DFT results

Task: estimate the r²SCAN result for trigonal In₂Au₃PdCa₂ (P3m1).
Answer: V/N 21.8 Å^3/atom